At the r2SCAN level, the Cl_O-H_i associate in cuprite Cu2O (charge -2, C1 symmetry, local vibrational mode: the highest of 3, mainly a stretch of Cu-H) (remark: the structure may be metastable in r2SCAN) shows a harmonic vibrational frequency of 1615 cm⁻¹ and a harmonic frequency with the defect's H replaced by D of 1149 cm⁻¹.
At the RPBE//rev-vdW-DF2 level, HCO adsorbed on Mo(110) precovered with 1.1 PhMe per nm² (1.75 nm² cell) (remark: the same calculation in rev-vdW-DF2 missed its lab check on clean surfaces; the clean surface's cell may differ in width) shows an E_ads − E_ads(clean surface), positive if weaker of 0.00 eV.
At the r2SCAN+rVV10//rev-vdW-DF2 level, decomposition of adsorbed Ru(CH2CHCHCH2)(CO)3 to adsorbed Ru(CO)3 and adsorbed CH2CHCHCH2 on Ru(0001) with 10.1 preadsorbed O atoms per nm² (1.59 nm² cell) (remark: the same calculation in rev-vdW-DF2 missed its lab check on clean surfaces' barriers; a ligand is bound by another atom than usual; the barrier may be too high, as the path starts above the reactants' lowest state; only an estimate, as no saddle converged) shows a forward activation barrier from the adsorbed reactant of 1.15 eV.
At the DD-PBE0 on HSE06 geometries level, the Mg_Hf-Ti_Hf associate in monoclinic HfO2 (charge -1, spin 1/2, about C1 symmetry, nucleus: O with 1 Mg at 2.16 Å and 2 Hf at 2.17 to 2.23 Å, with the most spin) (remark: this charge is never the stable one) shows an isotropic ¹⁷O HFCC of -42.3 MHz, a ¹⁷O dipolar hyperfine coupling T (A∥ = a_iso + 2T) of -124 MHz, a ¹⁷O quadrupole coupling constant of -14.5 MHz and a net unpaired spin inside the atomic Voronoi polyhedron of 0.837 electrons.
According to HSE06, an As vacancy near the interface of HfO2 on In-terminated InAs(001) (5.0 Å into the InAs from interface 1, the upper cation-terminated (001) face of InAs against HfO2, at a site bonded to 4 In) (remark: one site in one model; this method missed its lab check) has an effective correlation energy U for defect charge q = +2 of -0.62 eV, an effective correlation energy U for defect charge q = +1 of 1.09 eV, an effective correlation energy U for defect charge q = 0 of -0.30 eV and an effective correlation energy U for defect charge q = -1 of 0.59 eV.
At the HSE06 level, the C_O-Cu_i associate in alpha-quartz SiO2 (P3_221) (charge +2, spin 1/2, about C1 symmetry, nucleus: O with 2 Si at 1.68 to 1.69 Å and 1 Cu at 1.86 Å, 2.54 Å from the atom with the most spin) (remark: may be spin-contaminated) shows a smallest-magnitude principal value of the ¹⁷O hyperfine tensor of 14.7 MHz, a ¹⁷O principal hyperfine coupling constant (middle by magnitude) of 17.2 MHz, a ¹⁷O A-tensor eigenvalue of largest magnitude of 35.9 MHz and a core-polarisation term of the isotropic ¹⁷O HFCC of -3.29 MHz.
At the r2SCAN+rVV10 level, the NbOI2-type monolayer NbOClBr oriented with Cl above and Br below (in a form with no polar shift, on its own relaxed lattice) (remark: not checked against measurements) shows an energy difference ΔE (this structure minus the polar one) of 16.09 meV per 8-atom cell.
According to r2SCAN+rVV10//rev-vdW-DF2, a NO overlayer on the Al/Cu-terminated η2-CuAl(001) surface, indexed with b < c < a (1.23 nm² cell) (remark: not checked against measurements) has an integral adsorption energy per adsorbate at 0.8 nm⁻² (negative if bound) of -2.60 eV.
At the r2SCAN+rVV10//rev-vdW-DF2 level, SiH3CH3 adsorbed on Si-terminated CoSi2(111) precovered with 0.7 iPr-dad per nm² (1.49 nm² cell, iPr-dad: 1,4-diisopropyl-1,4-diazabutadiene) (remark: the same calculation in rev-vdW-DF2 missed its lab check on clean surfaces) shows a chemisorption or physisorption energy (negative if bound) of -0.37 eV.
At the r2SCAN+rVV10 with spin–orbit coupling level, Sc on S's site in free-standing monolayer 2H-WS2 (remark: such values missed their lab check) shows a (+1/0) CTL above the VBM of 0.13 eV, a (+1/0) CTL below the CBM of 1.58 eV, a position of the +1/0 defect transition level relative to E_vac of -5.59 eV, a (0/-1) CTL above the VBM of 1.35 eV, a (0/-1) CTL below the CBM of 0.36 eV and a position of the 0/-1 defect transition level relative to E_vac of -4.37 eV.
According to r2SCAN ΔSCF on r2SCAN+rVV10 geometries, an O atom (in HO2; bonded to O, and to 3 La of the surface) of the adsorbed product of the step OH* + H2O2 → OOH* + H2O on hydroxylated hexagonal La2O3(0001), with 10.0 OH per nm² (coverage 0.83 per nm²) (remark: not checked against measurements; one of several forms of this termination; the surface is metastable, as it has a lower form; the product may have lower forms; a little less sure, as it converged slowly) has a BE(O 1s) − BE(O 1s of O bonded to H and O in gaseous H2O2) of -5.68 eV and a ΔE_final O 1s vs. O bonded to H and O in H2O2 vapour of -3.09 eV.
According to PBEsol, tin atoms randomly occupying iridium lattice sites in cubic Ir (Fm-3m) (2.9 per 100 lattice sites) has a density of 22.2 g/cc and a volume change relative to the perfect crystal with the same number of lattice sites (uncertainty at least 0.5 percentage points) of 1.0 %.
According to r2SCAN on HSE06 geometries, Ga on As's site next to S on As's site in zinc-blende GaAs (F-43m) (charge 0, spin 1/2, about C1 symmetry) (remark: sensitive to the k-mesh) has a net unpaired spin on all arsenic atoms combined of 0.41 electrons, a net unpaired spin on all gallium atoms combined of 0.59 electrons and a net unpaired spin on all sulfur atoms combined of 0.00 electrons.
At the RPBE on rescaled rev-vdW-DF2 geometries level, interstitial H in the subsurface of Al-terminated θ-CuAl2(001) (1.4 H atoms/nm², most stable site 2.15 to 5 Å deep) (remark: the same calculation in rev-vdW-DF2 missed its lab check on pure metals) shows an energy change per hydrogen atom absorbed from H2 gas (negative if energy is released) of 0.56 eV and an energy with respect to surface-adsorbed H of 0.52 eV.
At the r2SCAN+rVV10 on rev-vdW-DF2 geometries level, an ordered monolayer of the sulfonic acid C6H6O3S (R-SO3H → RSO3* + H*, R = phenyl, H* on a surface anion) on bare β-Ga2O3(010) (remark: this kind of calculation missed its lab check) shows an energetically most favorable coverage on a per-molecule basis (out of 1.46, 2.91 and 4.37) of 1.46 molecules/nm².
According to rev-vdW-DF2, the reaction Ta(Cp)* → Ta* + (Cp)* on Si-terminated TaSi2(10-12) precovered with 15.7 Si per nm² (1.53 nm² cell) (remark: this method puts whole depositions too far uphill; the surface itself rearranges; the layer rearranges into a lower form than its reference; an adsorbed state may be short-lived; the layer has a lower arrangement that the search missed; the layer is metastable) has a surface reaction energy ΔE, each adsorbate in its own cell of 1.19 eV.